Simulation summary

According to hybrid DFT (HSE06), Cs3SrAlSn3 [Cmc21] has a calculated E_g of 1.13 eV. At the hybrid DFT (HSE06) level, RbCuZnS2 [I-4m2] shows a calculated E_g of 2.57 eV.